Calculated properties

According to r2SCAN meta-GGA, an In atom (bonded to 5 O; 3.86 Å from the defect) at an O vacancy (charge +2; the missing O was bonded to 2 In, 1 Ga and 1 Zn; nearest metals Ga at 1.7 Å, Zn at 2.1 Å, In at 2.4 Å, In at 2.5 Å and In at 3.5 Å) in amorphous In-Ga-Zn oxide (In:Ga:Zn = 2:3:1) (remark: such values missed their lab check, which had only other elements; a learned potential made the glass; includes a lasting rearrangement of the glass) has an indium-115 quadrupolar coupling C_Q of 320 MHz and an electric field gradient asymmetry parameter of 0.63.
At the ωB97M-V//PBE0-D3(BJ) level, the gas-phase reaction AsH2(NCO) → AsH + HNCO (remark: not checked against measurements) shows a heat of reaction at 298 K (ΔH, negative if exothermic) of 133.6 kJ mol⁻¹, a Gibbs free energy of reaction at 298 K and 1 bar of 93 kJ mol⁻¹, a Gibbs free energy of reaction at 500 K and 1 bar of 63 kJ mol⁻¹ and a Gibbs free energy of reaction at 700 K and 1 bar of 34 kJ mol⁻¹.
At the B3LYP-D4/C-PCM level, the first transition state in the aqueous cleavage of the Sb-O bond of Sb(OH)2-OSb(OH)2 (a cluster model of the native oxide of a III-V compound of Sb) by OH⁻ (3 further explicit waters, etchant at 1 mol/L, associative path; at this point: Sb-O forms and H transfer) shows an antimony–oxygen separation along the bond to the leaving group of 2.007 angstrom, an imaginary-mode frequency νi (magnitude) of 944 cm-1, an incipient Sb–O bond length of 2.534 angstrom and a forming bond–leaving group bond angle of 83 °.
According to r2SCAN meta-GGA, an O atom (bonded to 2 In and 2 Zn; 3.83 Å from the defect) at an O vacancy holding one H (charge +1; as H on metal; the missing O was bonded to 1 In, 1 Ga and 2 Zn; nearest metals Zn at 1.6 Å, In at 2.2 Å, Zn at 2.6 Å, Ga at 3.1 Å and In at 3.4 Å) in a-InGaZnO₄ obtained at a quenching rate of 270 K ps⁻¹ (remark: not checked against measurements; a learned potential made the glass; includes a lasting rearrangement of the glass; without the cell's charged background, about 0.2 eV higher per unit of positive charge; with the core hole its sign may differ) has an initial-state oxygen 1s core-electron binding energy minus its mean value in the film without defects of 0.12 eV and a defect-induced initial-state shift in the O 1s binding energy of the same atom of -0.03 eV.
According to r2SCAN meta-GGA, B2 Ir3 Lu1 [P6/mmm] (geometry optimized at the r²SCAN level) has an a-axis ρ₀λ figure of merit in the constant-mean-free-path approximation of 25.1 ×10⁻¹⁶ Ω m², a ρ₀λ product along c (constant mean free path approximation) of 8.89 ×10⁻¹⁶ Ω m² and a ρλ product (constant mean free path, from the direction-averaged conductivity) of 15.6 ×10⁻¹⁶ Ω m².
At the r²SCAN+rVV10//rev-vdW-DF2 level, the surface reaction Ir(acac)2(ads) + H(ads) → Ir(acac)(ads) + Hacac(ads) on Ir(211) (Hacac: acetylacetone (enol), acac: acetylacetonate) (remark: the same calculation in rev-vdW-DF2 missed its lab check; the path may rise further; a lower path, on which other bonds change too, may exist; the barrier may be far too high, as the path may not begin at the reactant's lowest pose; only an estimate, as no saddle converged) shows a transition-state energy relative to the separately adsorbed reactants of 2.20 eV.
At the HSE06 + Boltzmann transport with a constant mean free path level, Nb1 Ni1 P1 [Pnma] (after r2SCAN structural relaxation, unit cell with b < a < c) (remark: the same calculation in r2SCAN missed its lab check; the mean Hall coefficient's sign depends on the scattering that is assumed) shows a low-field ordinary Hall constant at 295 K for a field applied along the a direction (positive if hole-like) of 22.4 ×10⁻¹⁰ m³/C, an ordinary RH (B ∥ b, B → 0, 295 K) of 24.6 ×10⁻¹⁰ m³/C, a normal Hall coefficient at 295 K in a weak magnetic field parallel to c (negative for n-type conduction) of -33.0 ×10⁻¹⁰ m³/C and an ordinary Hall coefficient R0 in the weak-field limit at 295 K, averaged over directions (negative for electron-like carriers) of 4.67 ×10⁻¹⁰ m³/C.
According to HSE06 on r²SCAN geometries, an O atom (bonded to 1 In and 2 Zn; 3.05 Å from the defect) at an O vacancy (charge 0; the missing O was bonded to 1 In, 1 Ga and 2 Zn; nearest metals Ga at 1.7 Å, Zn at 1.7 Å, In at 1.8 Å, Zn at 2.3 Å and In at 3.4 Å) in amorphous indium gallium zinc oxide with an atomic ratio of In:Ga:Zn = 1:1:2 (remark: such values missed their lab check; a learned potential made the glass) has a ¹⁷O quadrupole coupling C_Q (eQV_zz/h) of -3.41 MHz.
According to r²SCAN+rVV10, a slab model of the orthorhombic Pca21 Hf₀.₅Zr₀.₅O₂ (111) surface (free-standing, 5 cation layers) (polar axis c, Hf and Zr in alternate planes, with 1 × (3 O replaced by 2 N) on each face per 45 Å² cell) (remark: not checked against measurements) has a separation of cation layers 1 and 2 (layer 1 at the face with positive polarization charge) of 2.850 angstrom, a separation of cation layers 2 and 3 (layer 1 at the face with positive polarization charge) of 2.997 angstrom, a separation of cation layers 3 and 4 (layer 1 at the face with positive polarization charge) of 2.976 angstrom and a separation of cation layers 4 and 5 (layer 1 at the face with positive polarization charge) of 2.864 angstrom.
According to RPBE//r²SCAN+rVV10, the reaction Ti* + 4 F* + 3 Al(CH3)3(g) → Ti vacancy + TiF(CH3)3(g) + 3 AlF(CH3)2(g) at a top Ti atom (originally bonded to 4 O and 2 F) on fluorinated anatase TiO2(101), with 10.3 F per nm² (1.16 nm² cell) (remark: r2SCAN+rVV10 missed its lab check on which materials etch) has a total reaction energy per atom removed of 1.70 eV.
At the transition-state theory on ωB97M-V//r²SCAN+rVV10 level, the reaction O-H* + Hf(NMe2)4 → O-Hf(NMe2)3* + HNMe2 (first ligand exchange) on hydroxylated hexagonal La2O3(0001), with 10.0 OH per nm² (1.20 nm² cell) (remark: r2SCAN+rVV10 missed its lab check on barriers; the products lie above the transition state) shows a log10 of the rate constant in s⁻¹ from the adsorbed state at 100 °C of 7.1, a log10 of the rate constant in s⁻¹ from the adsorbed state at 200 °C of 8.2, a log10 of the rate constant in s⁻¹ from the adsorbed state at 300 °C of 8.9 and a log10 of the rate constant in s⁻¹ from the adsorbed state at 400 °C of 9.4.
According to ωB97X-D3(BJ), the gas-phase oxidative addition Ru(C2H5)Cp(CO) + H2 → RuH2(C2H5)Cp(CO) has a Hirshfeld stockholder charge of the first reactant's ruthenium atom of 0.29 e, a H-H bond length (reacting bond, second reactant) of 0.76 angstrom and a H-H Mayer bond order (reacting bond, second reactant) of 1.00.
At the r²SCAN+rVV10 level, a Hf atom (in Cl3HfOZn; bonded to O and 3 Cl) of the adsorbed product of the step Zn-O-H* + HfCl4 → Zn-O-HfCl3* + HCl (earlier: ZnMe2 binds at O-H and loses Me as CH4, then H2O replaces the grafted group's Me with OH, releasing CH4) on low-cristobalite SiO₂ (101) facet terminated by single silanols at 4.9/nm² (at a coverage of 0.61/nm²) (remark: the product may have lower forms) shows a d(Hf–O) of 1.84 angstrom, a shortest Hf-Cl bond distance of 2.33 angstrom, a length of the longest hafnium–chlorine bond of 2.36 angstrom and a height z (z = 0 at the top heavy atom of the adsorbate-free surface) of 2.4 angstrom.
At the r2SCAN meta-GGA level, the interstitial H-H pair in Cu [Fm3̄m] (cell with 108 lattice sites, solute–solute distance 3.59 Å, 1 bridging host atom, both H atoms 6-fold coordinated to Cu) shows a change in relaxation volume upon pair formation of 0.1 Å³, a max. displacement of a matrix atom of 0.05 angstrom, a H Bader charge of -0.28 e and a shortest hydrogen-copper distance of 1.80 angstrom.
At the optB88-vdW//rev-vdW-DF2 level, the reaction Ti(N(CH3)2)2(NH3)(Cp)* → Ti(N(CH3)2)2(NH2)(Cp)* + H* on N/Ti-terminated TiN(100) (remark: this method puts whole depositions too far uphill) shows a reaction energy at infinite separation of the adsorbed species of -0.53 eV.
At the RPBE-D3//r²SCAN+rVV10 level, SiH4 adsorbed on hydroxylated monoclinic HfO2(001), with 7.6 bridging OH per nm² (coverage 0.95 per nm², intact) (remark: not checked against measurements) shows an adsorption energy, negative when adsorption is favourable of -0.32 eV.
At the r2SCAN meta-GGA level, P42/nmc-phase Hf₀.₅Zr₀.₅O₂ whose cation sites are 3.12% Be and whose O sites are 1.56% vacant, the vacancies compensating the dopant (epitaxial constraint: polar phase (001), biaxial strain -2%, orientation of lowest energy for this phase, 1 SQS, Zr₁₆Hf₁₅BeO₆₃) (remark: not checked against measurements; the tetragonal cell is distorted, and is tetragonal only on average) shows a pseudocubic short-axis length of 4.948 angstrom, an intermediate pseudocubic lattice constant of 5.127 angstrom and a max(apc, bpc, cpc) of 5.156 angstrom.
According to rev-vdW-DF2 on r²SCAN+rVV10 geometries, the reaction Nb-O + H2O → Nb-OH + H-O of one molecule with one Nb-O bond in Nb₂O₅ in non-crystalline form (attack on Nb bonded to 7 O, cleaving one typical 2.05 Å bond to O that bridges 2 Nb at 110°) (remark: barely checked against measurements; a learned potential made the glass; other bonds change too; probably about 0.2 eV too low, to judge by coupled cluster on molecules; the search is unsure in glasses with a metal; the attacked bond doesn't fully break) has an energy of the transition state with respect to the separated reactants (free molecule and glass) of 0.77 eV.
According to optB88-vdW//rev-vdW-DF2, the reaction cyclo[C(CH2CH3)(SiCl3)CHCHCHCH]* → (EtCp)* + SiCl3* on Ru/Si-terminated CsCl-type RuSi(110) (remark: the same calculation in rev-vdW-DF2 missed its lab check; a much lower path may exist) has an activation energy from the adsorbed reactant of 1.23 eV and a transition-state energy relative to the gas-phase reactant of 0.31 eV.
According to B2GP-PLYP-D3(BJ)//ωB97X-D3(BJ), the gas-phase ion-pair formation e⁻ + FeCpH(CO) → FeH(CO)⁺ + Cp⁻ + e⁻ (remark: not checked against measurements) has a thermodynamic threshold (T = 0 K) of 9.27 eV.
At the HISS level, a •N≡Ga3 center near the Si₃N₄ interface with polar GaN surfaces (0.8 Å into the GaN from interface 2, the N face, (000-1), of GaN against Si3N4, total charge 0, reaction: N-H → bare N + H on a nearby anion) (remark: one path at one site in one model; not checked against measurements) shows an Ea,fwd of 1.00 eV, a reverse activation energy of 0.85 eV and a ΔE_rxn of 0.15 eV.
At the DD-RSH-CAM level, a tungsten dopant on a tantalum site (W_Ta) in B-Ta₂O₅ shows a PL FWHM (300 K, hole capture, initial charge 0) of 0.77 eV.
At the r²SCAN+rVV10 level, single Na atom on Se-deficient freestanding monolayer GaSe, one Se atom removed from the top surface (remark: this method missed its lab check) shows an E_ads at the most favorable site, referenced to the isolated atom, positive for binding of 1.87 eV, a ΔETS for atom permeation, referenced to the gas-phase atom of 1.14 eV, an energy change on moving one Na atom from the bulk to its most stable site of -0.74 eV, an ETS for penetration vs. bulk Na of 2.27 eV, an energy at the most stable site relative to an adatom on the pristine sheet of -1.18 eV and a relative energy of the pass-through transition state (zero: adatom on pristine sheet) of 1.83 eV.
At the a mean-field microkinetic model on r²SCAN+rVV10//rev-vdW-DF2 (worse than guessing on published processes) level, Mo thermal ALD process MoI₄/NH₃/H₂ on Mo(110) (doses: 10 Pa for 2 s then 100 Pa for 10 s then 100 Pa for 10 s, with 5 s purges) (remark: this model missed its lab check; no growth of Mo, with solid MoN favoured; that may be false, as this functional puts deposition too far uphill; not yet steady) shows a net Mo atom uptake per ALD cycle at 300 °C of 0.017 atoms/nm².
At the r²SCAN+rVV10 level, tetrakis(dimethylamido)hafnium adsorbed on a full inhibitor layer of methanesulfonic acid (bound by MeSO3H → CH3SO3* + ½ H2; 6.1 per nm²), less one molecule per cell, on bare W(110) surface (in-plane cell area 1.48 nm²) (remark: its electronic state is in doubt) shows a d_min(H_molecule–O_inhibitor) of 2.46 angstrom, a vertical distance of the precursor's Hf above the undisturbed layer's highest heavy atom of 3.6 angstrom and a Bader charge of the adsorbate of 0.03 e.
According to PBEsol + Boltzmann transport with a constant mean free path, SrPd4B [Pnma] (r2SCAN structure, axes b < a < c) (remark: the same calculation in r2SCAN missed its lab check; the mean Hall coefficient's sign depends on the scattering that is assumed; so anisotropic that a polycrystal's value can lie far from the mean) has a low-field ordinary Hall constant at 295 K for a field applied along the a direction (positive if hole-like) of 9.25 ×10⁻¹⁰ m³/C, an ordinary RH (B ∥ b, B → 0, 295 K) of -0.909 ×10⁻¹⁰ m³/C, a normal Hall coefficient at 295 K in a weak magnetic field parallel to c (negative for n-type conduction) of -6.76 ×10⁻¹⁰ m³/C and an ordinary Hall coefficient R0 in the weak-field limit at 295 K, averaged over directions (negative for electron-like carriers) of 0.528 ×10⁻¹⁰ m³/C.
At the harmonic transition-state theory on optB88-vdW//rev-vdW-DF2 level, the reaction SiO* → O* + Si* on Si-terminated C54-TiSi2(111) (remark: the same calculation in rev-vdW-DF2 missed its lab check on barriers; the surface itself rearranges) shows a base-10 logarithm of the per-site reverse rate constant in s⁻¹ at 300 °C and unit coverages of 9.2.
According to r²SCAN+rVV10//rev-vdW-DF2, an adlayer of ScCp on Al/Sc-terminated Al3Sc(111) (slab cell with a surface area of 2.03 nm²) (remark: not checked against measurements; may be too high, as it was run without spin) has an E_f per adsorbate at 0.5 nm⁻² (average, referenced to Sc(s), CH₄(g) and H₂(g)) of 4.05 eV, an E_f per adsorbate at 1.0 nm⁻² (average, referenced to Sc(s), CH₄(g) and H₂(g)) of 4.01 eV, an E_f per adsorbate at 1.5 nm⁻² (average, referenced to Sc(s), CH₄(g) and H₂(g)) of 4.02 eV, an E_f per adsorbate at 2.0 nm⁻² (average, referenced to Sc(s), CH₄(g) and H₂(g)) of 4.05 eV, an E_f per adsorbate at 2.5 nm⁻² (average, referenced to Sc(s), CH₄(g) and H₂(g)) of 4.06 eV and an E_f per adsorbate at 3.0 nm⁻² (average, referenced to Sc(s), CH₄(g) and H₂(g)) of 4.08 eV.
According to r²SCAN+rVV10, the band of the umbrella of CH3 bonded to C (2 modes per cell) at the reacting site after the step O-H* + Hf(MeCp)2Me(OMe) → O-Hf(MeCp)2(OMe)* + CH4 on hydroxyl-covered (0001) face of alpha-Al₂O₃ with 15.3 bridged OH groups/nm² (1.4 nm² per periodic cell) (remark: such values missed their lab check in r2SCAN+rVV10; the product may have lower forms) has an ω_harm (intensity-weighted mean) of 1386 cm-1.
At the ωB97M-V//ωB97X-D3(BJ) level, the appearance of I⁺ from gaseous SnOI₂ under electron impact (co-products: SnOI + 2 e⁻) (remark: not checked against measurements) shows a thermodynamic threshold (T = 0 K) of 11.96 eV.
At the r²SCAN + Boltzmann transport with a constant mean free path level, post-perovskite NaIrO₃ (r2SCAN-optimized geometry with lattice parameters a < c < b) (remark: this method missed its lab check; so anisotropic that a polycrystal's value can lie far from the mean; numerically unsure, as it hardly conducts in one direction) shows a nH(295 K) from the magnitude of the mean Hall coefficient of 2.44 ×10²² cm⁻³.
According to DD-PBE0 on HSE06 geometries, the vacancy-hydrogen pair (V_Si–Hᵢ) in zinc-blende Si₀.₅Ge₀.₅ (an ordered alloy, charge -1, spin 1, about C3v symmetry, nucleus: Si with 4 Ge at 2.40 to 2.43 Å, 2.43 Å from the atom with the most spin, mean of 6 alike) (remark: the isotropic part lacks core polarization) has an isotropic part of the ²⁹Si hyperfine tensor of -13.0 MHz and an anisotropic ²⁹Si hyperfine constant b (A∥ = a + 2b) of -2.94 MHz.